Simulation summary

DFT-LDA predicts that Co$_4$Pd [R$\bar{3}$m] (spins ferromagnetic) has a density of states within about 0.2 eV of the Fermi level of 0.954 states/eV per atom, a spin polarisation near the Fermi level of -65.76 % and a largest spin moment on one atom of 1.761 μB.
DFT (r2SCAN) gives Fe$_2$NiW [P4/mmm] (-0.8% biaxial strain in the (001) plane) a density of states within about 0.2 eV of the Fermi level of 0.517 states/eV per atom, a mean Fermi velocity of 3.734 10⁵ m/s, a spin polarisation near the Fermi level of -37.40 %, a largest spin moment on one atom of 1.732 μB, an orbital moment of the most magnetic element of 0.041 μB and an energy relative to the unstrained cell of 1.638 meV/atom.
DFT (PBEsol) predicts that As$_4$CaIr$_4$La [P4/mmm] has a density of states within about 0.2 eV of the Fermi level of 0.533 states/eV per atom.
DFT (PBEsol) gives Ag$_8$Ta [I4/mmm] (+0.8% biaxial strain in the (001) plane) a density of states within about 0.2 eV of the Fermi level of 0.633 states/eV per atom, an energy relative to the unstrained cell of 0.350 meV/atom and a mean in-plane stress, positive in tension of 0.323 GPa.
DFT (PBEsol) predicts that beta-Nb2C [P-31m] has a density of states within about 0.2 eV of the Fermi level of 0.437 states/eV per atom.
MS1 predicts that HgSe$_2$Sn$_4$Te$_3$ [R3m] has a density of states within about 0.2 eV of the Fermi level of 0.172 states/eV per atom.
DFT (r2SCAN) gives Rh$_7$Ti [Fm$\bar{3}$m] (-2% biaxial strain in the (110) plane) (remark: doubtful: the k-mesh, or the interpolation on it, may be too coarse) a density of states within about 0.2 eV of the Fermi level of 0.816 states/eV per atom.
DFT (r2SCAN) gives B$_2$Ga$_2$Ru$_3$ [Cmmm] a density of states within about 0.2 eV of the Fermi level of 0.407 states/eV per atom.
DFT (r2SCAN) predicts that Mn$_2$Se$_3$ [P2$_1$/m] has a density of states within about 0.2 eV of the Fermi level of 0.396 states/eV per atom, a spin polarisation near the Fermi level of 100 % and a largest spin moment on one atom of 4.105 μB.
r2SCAN+SOC gives Sr4CaZn [P4/mmm] (-1.2% biaxial strain in the (001) plane) a density of states within about 0.2 eV of the Fermi level of 1.153 states/eV per atom, an energy relative to the unstrained cell of 1.094 meV/atom and a mean in-plane stress, positive in tension of -0.356 GPa.
DFT (r2SCAN) gives NbC [P-6m2] (-0.8% uniaxial strain along [0001]) a density of states within about 0.2 eV of the Fermi level of 0.787 states/eV per atom, a mean Fermi velocity of 3.683 10⁵ m/s, an energy relative to the unstrained cell of 1.479 meV/atom and a uniaxial stress, positive in tension of -5.093 GPa.
PBEsol+SOC gives TaTiMoPd [P4mm] (+3% shear strain between [100] and [001]) a density of states within about 0.2 eV of the Fermi level of 0.804 states/eV per atom and a mean Fermi velocity of 3.238 10⁵ m/s.
DFT (PBEsol) predicts that RuPd4NiSi3 [Amm2] has a density of states within about 0.2 eV of the Fermi level of 0.488 states/eV per atom, a shear modulus (Hill average) of 42.84 GPa, a Young's modulus (Hill average) of 120.2 GPa, a Poisson's ratio (Hill average) of 0.403, a longitudinal speed of sound in a polycrystal of 5.337 km/s and a transverse speed of sound in a polycrystal of 2.148 km/s.
DFT (r2SCAN) predicts that CoCu$_3$Ti$_4$ [Pmm2] has a density of states within about 0.2 eV of the Fermi level of 0.742 states/eV per atom.
r2SCAN+D3(BJ) gives TaSe2 [R-3m] a density of states within about 0.2 eV of the Fermi level of 0.532 states/eV per atom and a mean Fermi velocity of 5.040 10⁵ m/s.
r2SCAN+rVV10 predicts that Pb2CrWO6 [Fm-3m] has a density of states within about 0.2 eV of the Fermi level of 0.226 states/eV per atom, a spin polarisation near the Fermi level of -99.93 % and a largest spin moment on one atom of 2.582 μB.
r2SCAN+rVV10+SOC predicts that Mo2IrAg2Pt3 [Pmm2] (-3% uniaxial strain along [001]) has a density of states within about 0.2 eV of the Fermi level of 0.837 states/eV per atom.
vdW-DF3-opt2 gives Ag$_3$In$_2$ [C2/m] a density of states within about 0.2 eV of the Fermi level of 0.297 states/eV per atom.
AM05 gives GeHf$_2$Ti [Cmcm] a density of states within about 0.2 eV of the Fermi level of 0.805 states/eV per atom.
DFT (PBEsol) gives AlCoCu$_2$Pt$_2$ [Fmm2] (at 12 GPa) a density of states within about 0.2 eV of the Fermi level of 0.778 states/eV per atom, a spin polarisation near the Fermi level of -26.24 % and a largest spin moment on one atom of 0.964 μB.
PBEsol+SOC predicts that FeGa$_2$MnNi$_4$ [P4/mmm] (remark: doubtful: the result may owe much to the strain of another method's geometry) has a density of states within about 0.2 eV of the Fermi level of 0.856 states/eV per atom.
DFT (r2SCAN) predicts that Al$_2$Ga$_2$Lu [I4/mmm] (-1% biaxial strain in the (001) plane) (remark: doubtful) has a density of states within about 0.2 eV of the Fermi level of 0.351 states/eV per atom.
DFT-LDA gives Al$_2$Mg$_6$Sr [P4/mmm] (+1.5% biaxial strain in the (001) plane) (remark: doubtful) a density of states within about 0.2 eV of the Fermi level of 0.392 states/eV per atom.
DFT (r2SCAN) gives Fe$_5$MnPd$_2$ [Pmmm] (+2% biaxial strain in the (001) plane) a density of states within about 0.2 eV of the Fermi level of 0.614 states/eV per atom, a spin polarisation near the Fermi level of -54.92 %, a largest spin moment on one atom of 3.863 μB, an energy relative to the unstrained cell of 3.868 meV/atom and a mean in-plane stress, positive in tension of 2.200 GPa.
vdW-DF-C09 predicts that C$_5$HfMoTi$_3$ [R3m] has a density of states within about 0.2 eV of the Fermi level of 0.270 states/eV per atom.
DFT (r2SCAN) gives La2Ag3Ni [Pmm2] a density of states within about 0.2 eV of the Fermi level of 0.757 states/eV per atom.
DFT (PBEsol) gives PdRhV$_6$ [Pm$\bar{3}$] a density of states within about 0.2 eV of the Fermi level of 1.143 states/eV per atom, a shear modulus (Hill average) of 100.3 GPa, a Young's modulus (Hill average) of 262.1 GPa, an elastic constant C11 of 405.2 GPa, an elastic constant C12 of 137.1 GPa and an elastic constant C44 of 82.43 GPa.
PBEsol+SOC predicts that Hf4CrC2Te [P-6m2] has a density of states within about 0.2 eV of the Fermi level of 0.398 states/eV per atom, a largest spin moment on one atom of 2.620 μB and a largest orbital moment on one atom, in size of 0.062 μB.
WC gives BPt$_6$V$_2$ [Fm$\bar{3}$m] a density of states within about 0.2 eV of the Fermi level of 0.979 states/eV per atom, a spin polarisation near the Fermi level of 96.29 % and a largest spin moment on one atom of 2.185 μB.
vdW-DF3-opt2 predicts that Sc3CuPd [P2/m] has a density of states within about 0.2 eV of the Fermi level of 1.028 states/eV per atom.
DFT-LDA predicts that Cu$_8$Pd [I4/mmm] (remark: doubtful: the k-mesh, or the interpolation on it, may be too coarse) has a density of states within about 0.2 eV of the Fermi level of 0.289 states/eV per atom.
DFT (r2SCAN) gives CaPtSb$_2$ [P4/nmm] (on the lattice of CaNiSb2) a density of states within about 0.2 eV of the Fermi level of 0.420 states/eV per atom.